Calculated properties

crystal & symmetry & system & theory & remark & result \\
\hline
RuCl₂(CO)₃* + B* → RuCl(CO)₃* + BCl* on Ru(0001) & - & - & rev-vdW-DF2 & this method puts whole depositions too far uphill & surface reaction energy ΔE, each adsorbate in its own cell -0.54 eV \\
the aqueous cleavage of the Si-N bond of Si(OH)3-NHSiF3 (a cluster model of silicon nitride) by acid hydrolysis with H3O⁺ & - & 3 further explicit waters, etchant at 1 mol/L, associative path & PBE0-D3(BJ)/SMD//B3LYP-D4 & this method missed its lab check; the change with temperature is unreliable; probably too high, as the hydronium must stay beside the bond; ωB97M-V's Si-N barriers are far below those from measured etch rates & log10(k_Eyring/s⁻¹) per bond at 80 °C with 1 mol/L etchant -0.8; log10(k_Eyring/s⁻¹) per bond at 160 °C with 1 mol/L etchant -0.1 \\
gas-phase dissociative ionization e⁻ + CoCp(CO)(N2) → CoCp(N2)⁺ + CO + 2 e⁻ & - & - & ωB97M-V//ωB97X-D3(BJ) & not checked against measurements; far from the other functionals; a ground state's spin is unsure & reaction threshold energy from thermochemistry at 0 K 7.71 eV \\
amorphous InGaZnO_x (In/Ga/Zn molar ratio 2/1/1) & - & O atom (bonded to 3 In; 3.33 Å from the defect) at interstitial H (charge -1; as H on metal; nearest metals Ga at 1.5 Å, In at 2.3 Å, In at 2.9 Å, In at 3.1 Å and In at 3.3 Å) & r²SCAN & such values missed their lab check; a learned potential made the glass; usually not the lowest form at this charge; includes a lasting rearrangement of the glass & ¹⁷O QCC (C_Q) 3.70 MHz; asymmetry parameter of the nuclear quadrupole interaction 0.55 \\
Si(111), with one H on each top Si atom & - & etch step H(g) → H (on the site's own Si), with the surface's Si-Si (the named bond) parted, which frees SiH2(OH)2 (the first reaction of H• near the Si-Si back bond of (*Si)SiH(OH)2), 1.15 nm² cell & transition-state theory on r2SCAN+rVV10 & this method missed its lab check on barriers; another bond may react more easily; semilocal DFT tends to lower or remove radicals' barriers & log10 of the pseudo-first-order rate constant in s⁻¹ per free site, from the gas at 1 Torr and 25 °C 4.0; log10 of the pseudo-first-order rate constant in s⁻¹ per free site, from the gas at 1 Torr and 250 °C 4.3; log10 of the pseudo-first-order rate constant in s⁻¹ per free site, from the gas at 1 Torr and 600 °C 4.5 \\
pair of oxygen atoms replacing neighboring sulfur atoms on opposite faces of a free-standing 2H-phase MoS₂ monolayer & - & - & HSE & - & favoured charge state q for E_F in the middle of the gap 0.00 e; lone stable charge state 0.00 e \\
amorphous TiSi with one added Au atom & - & relaxed from the largest voids, site-averaged & PBEsol on r2SCAN geometries & not checked against measurements; a learned potential made the glass & formation energy in the Au-rich limit (bulk Au reference) 0.42 eV \\
Li/Si co-substituted wurtzite AlN with cation-site fractions of 2.08% Li and 4.17% Si & - & zero pressure, one Al₄₅Si₂LiN₄₈ SQS, single-domain state & HSE & the same calculation in r2SCAN+rVV10 missed its lab check & d33 piezoelectric coefficient 5.4 pm/V; d31 piezoelectric coefficient -2.2 pm/V; d15 piezoelectric coefficient -2.7 pm/V; substrate-clamped piezoelectric response d33,f along c 4.16 pm/V \\
tetragonal (P42/nmc) HfO2 with Co on 3.12% of the cation sites and compensating vacancies on 1.56% of the O sites & - & stress-free, one quasi-random Hf31CoO63 cell & LDA & not checked against measurements & shortest pseudocubic lattice parameter 5.004 Å; intermediate-length cell edge in the pseudocubic setting 5.004 Å; length of the longest pseudocubic cell edge 5.091 Å \\
TiN(001)/amorphous Al₂O₃/TiN(001) with an excess of 5.2 O atoms nm⁻² & - & Al atom (bonded to 4 O at 1.78 to 1.80 Å; 3.2 Å into the amorphous Al2O3 from the electrode's outer plane) in a stack & PBEsol ΔSCF on r2SCAN geometries & atoms' shifts narrowly missed their lab check; one small model of the interface; the stack has a lower, rebuilt form; the oxide's binding energies are probably too high & Al 2p XPS peak position in binding energy (E_F = 0, calibrated to one measured peak) 74.18 eV \\
clean Mo(100) surface after uptake of 2.5 S atoms/nm² & - & removal of one surface atom as Mo(g), A = 0.79 nm² per surface cell & rev-vdW-DF2//r2SCAN+rVV10 & not checked against measurements; an upper bound; r2SCAN+rVV10's magnetism here may be an artefact & minimum removal energy over the sites sampled, any ligands coming from the surface 7.40 eV \\
low-density non-crystalline InGaZnO₄ (mass density 5.24 g/cm³) & - & In atom (bonded to 6 O at 2.15 to 2.53 Å), undefected host, quenched structure no. 8 & LAK on r2SCAN geometries & such values missed their lab check, which had only other elements; a learned potential made the glass & ¹¹⁵In quadrupolar coupling constant C_Q 220 MHz \\
amorphous HfO₂ surface bearing 6.7 OH groups per nm² & - & inhibitor layer of butyltrihydroxysilane (bound by Si(nBu)(OH)3 + OH* → SiC4H11O3* + H2O), slab cell with a surface area of 1.19 nm² & ωB97M-V//r2SCAN+rVV10 & r2SCAN+rVV10 missed its lab check on layers' densities and losses; one patch of a glass that a learned potential made; sensitive to the site; some protons have moved & reaction energy per newly adsorbed molecule as the surface density rises from 0 to 0.8 molecules/nm² -1.50 eV; reaction energy per newly adsorbed molecule as the surface density rises from 0.8 to 1.7 molecules/nm² -1.32 eV; reaction energy per newly adsorbed molecule as the surface density rises from 1.7 to 2.5 molecules/nm² -1.07 eV; reaction energy per newly adsorbed molecule as the surface density rises from 2.5 to 3.3 molecules/nm² -1.05 eV; reaction energy per newly adsorbed molecule as the surface density rises from 3.3 to 4.2 molecules/nm² -0.61 eV; reaction energy per newly adsorbed molecule as the surface density rises from 4.2 to 5 molecules/nm² -0.15 eV \\
an isolated pair of neutral Tc and Tl atoms & - & lowest electronic state found, spin-unrestricted & scalar-relativistic r2SCAN & - & S² expectation value at an internuclear distance of 0.4 Å 2.01; S² expectation value at an internuclear distance of 0.45 Å 6.01; S² expectation value at an internuclear distance of 0.5 Å 2.01; S² expectation value at an internuclear distance of 0.6 Å 0.00; S² expectation value at an internuclear distance of 0.7 Å 0.00; S² expectation value at an internuclear distance of 0.8 Å 0.00 \\
F_O in amorphous In-Ga-Zn-O (In:Ga:Zn = 3:2:1) & - & fourfold-coordinated O site, originally 1.88 Å from Ga, 1.98 Å from Zn, 2.36 and 2.58 Å from two In, Fermi level at the bottom of the conduction band, ½F₂ and ½O₂ as references & HSE06 (relaxed in HSE06) & a learned potential made the glass; not checked against measurements; one site in one model; includes a lasting rearrangement of the glass & E^f (q = -1) 0.35 eV \\
3C-SiC & F-43m & Na on Si's site & r2SCAN with HSE06 band edges & such peaks were too low in GaN & PL peak position for radiative hole capture by the -1 charge state 1.49 eV \\
the gas-phase reaction AlH(CH3)F → AlF + CH4 & - & - & RPBE//PBE0-D3(BJ) & the same calculation in ωB97M-V missed its lab check on main-group barriers & activation enthalpy at 298 K (one step) 307.4 kJ mol⁻¹ \\
gallium zinc oxide (amorphous, 1 Ga per 1 Zn) & - & Ga atom (neighbours O at 1.77, 1.88, 1.90 and 1.92 Å; nearest metal Ga at 2.79 Å; 2.38 Å from the defect) at an O vacancy holding two H (charge +1; as two H on metals; the missing O was bonded to 2 Ga and 1 Zn; nearest metals Ga at 2.0 Å, Zn at 2.0 Å, Ga at 2.4 Å, Zn at 3.1 Å and Ga at 3.2 Å) & LAK on r2SCAN geometries & a learned potential made the glass; the structure isn't a minimum in HSE06; the isotropic part lacks core polarization; this form is never the stable one in HSE06 & isotropic component of the ⁶⁹Ga hyperfine coupling tensor -26.0 MHz; smallest-magnitude ⁶⁹Ga A-tensor principal value -21.7 MHz; ⁶⁹Ga hyperfine tensor eigenvalue of second-largest magnitude -27.6 MHz; gallium-69 principal hyperfine parameter A of largest magnitude -28.8 MHz \\
monoclinic (P21/c) ZrO₂ with Al on 12.5% and Ge on 6.25% of cation sites and compensating vacancies on 3.12% of O sites & - & zero external stress, random alloy modelled by one Zr₂₆Al₄Ge₂O₆₂ SQS & r2SCAN+rVV10 & - & monoclinic β angle 98.8 °; cell volume normalized per cation site 34.13 Å³ \\
gas-phase dissociative ionization e⁻ + TeCl(OiPr) → TeCl + OiPr⁺ (rearranged) + 2 e⁻ & - & - & CCSD(T)//ωB97X-D3(BJ) & not checked against measurements & reaction threshold energy from thermochemistry at 0 K 8.07 eV \\
antipolar ZrO₂, orthorhombic, SG 61 (Pbca) & - & polar-phase (111) in-plane lattice, ε_∥ = +2%, this phase in its lowest-energy epitaxial orientation & GGA-PBEsol & not checked against measurements & shortest pseudocubic lattice parameter 5.075 Å; intermediate-length cell edge in the pseudocubic setting 5.108 Å; length of the longest pseudocubic cell edge 5.293 Å \\
adlayer of MoCp on Si-terminated Mo3Si(110) & - & lateral cell area: 1.35 nm² & optB88-vdW//rev-vdW-DF2 & not checked against measurements & mean energy of formation per adsorbate from Mo(s), CH₄(g) and H₂(g) at 0.7 per nm² 4.24 eV; mean energy of formation per adsorbate from Mo(s), CH₄(g) and H₂(g) at 1.5 per nm² 4.28 eV; mean energy of formation per adsorbate from Mo(s), CH₄(g) and H₂(g) at 2.2 per nm² 4.32 eV; mean energy of formation per adsorbate from Mo(s), CH₄(g) and H₂(g) at 3.0 per nm² 4.71 eV; mean energy of formation per adsorbate from Mo(s), CH₄(g) and H₂(g) at 4.4 per nm² 5.19 eV \\
the gas-phase ligand exchange RuF5 + Si2H6 → RuHF4 + SiH3SiH2F & - & - & ωB97M-V//ωB97X-D3(BJ) & not checked against measurements & ΔH‡(298 K) from separated reactants on the quartet surface -61.0 kJ mol⁻¹ \\
gas-phase dissociative ionization e⁻ + MoCp2(OMe)2 → MoCp2(OMe)⁺ + OCH3 + 2 e⁻ & - & - & PBE0-D3(BJ)//ωB97X-D3(BJ) & not checked against measurements & reaction threshold energy from thermochemistry at 0 K 7.70 eV \\
wurtzite ZnO & - & Au_Zn, charge +1, atom: Zn with 3 O at 1.90 Å, 5.4 Å from the defect & HSE06 ΔSCF on r2SCAN geometries & such values missed their lab check, which had only other elements & Zn 2p BE shift vs. pristine crystal 1.25 eV \\
CHCHCHCHCH_ad → CHCHCCHCH_ad + H_ad on δ-Ni₂Si (100) (Ni-terminated, axes b < a < c) & - & - & harmonic transition-state theory on optB88-vdW//rev-vdW-DF2 & the same calculation in rev-vdW-DF2 missed its lab check on barriers & 200 °C forward rate constant, log10(k/s⁻¹) 4.0; 300 °C forward rate constant, log10(k/s⁻¹) 5.6; 400 °C forward rate constant, log10(k/s⁻¹) 6.8; log10 of the backward rate constant in site⁻¹ s⁻¹ at 300 °C and unit coverages 5.3 \\
In₃Ni₂ & No. 164 & - & HSE & not checked against measurements & S_F, summed over both spins 22.5 Å⁻²; mean Fermi velocity v_F 10.2 ×10⁵ m/s; Fermi-level DOS per atom 0.255 states/(eV atom) \\
C₂H₂ on Al-terminated Al₃Ti(110) & - & - & rev-vdW-DF2 & this method missed its lab check & adsorbate binding energy (negative = attractive) -2.27 eV; formation energy (reference species: CH₄(g), H₂(g)) 2.23 eV \\
aqueous [Ga(C3H2O4)(H2O)4]⁺ & - & octahedral, singlet, ligand bound by 2 carboxyl O; ligand, in any protonation state: malonate & ωB97M-V/SMD//B3LYP-D4 with no outer waters & - & smallest Ga–O_carboxyl WBI 0.49; Ga–O(ligand carboxyl) Wiberg bond order (max.) 0.50; WBI_min(Ga–OH2) 0.37; max. WBI(Ga–OH2) 0.38 \\
bare NiSi(010), in the setting Pnma, whose b is the shortest axis & - & surface Ni atom (bonded to 4 Si, and to Cl of the adsorbate; 0.2 Å above the adsorbate-free surface's top heavy atom) beside reacted SiHCl3 (split into Cl2HSi (on Ni and Si) and Cl (on Si)), coverage 0.89 per nm² & RPBE ΔSCF on r2SCAN+rVV10 geometries & its lab check passed, but had no case like this; the thin slab distorts; the surface is metastable, as it has a lower form; other products may be lower & XPS chemical shift of Ni 2p3/2 from the substrate component -0.89 eV \\
amorphous In-Ga-Zn oxide (In:Ga:Zn = 5:1:3) & - & O atom (bonded to 4 In; 3.64 Å from the defect) at an O vacancy holding one H (charge +1; as H on metal; the missing O was bonded to 2 In and 2 Zn; nearest metals Zn at 1.7 Å, In at 2.5 Å, In at 2.7 Å, Zn at 2.8 Å and Ga at 3.1 Å) & r²SCAN & such values missed their lab check; a learned potential made the glass; includes a lasting rearrangement of the glass; the sign means little, as η is near 1 & ¹⁷O QCC (C_Q) 1.18 MHz; asymmetry parameter of the nuclear quadrupole interaction 0.92 \\
NbBr₄Cl···Al(CH₃)₂Br product complex formed by gas-phase ligand exchange between NbBr₅ and Al(CH₃)₂Cl & - & multiplicity = 1 & ωB97M-V//ωB97X-D3(BJ) & not checked against measurements & relative enthalpy at 298 K (vs. separated reactants) -87.2 kJ mol⁻¹ \\